We ran r²SCANh on Ti₃Pb₂Ba₂GeO₁₂ in R3m and found that its calculated band-gap energy is 3.4 eV.